At the MS2 level, CdI2-type CoBr2 shows a cell length a of 3.747 angstrom and a lattice constant c of 6.476 angstrom. In the lab, CoBr2 (P-3m1) shows a = 3.7, c = 6.13 Å (CdI2 type (C6)).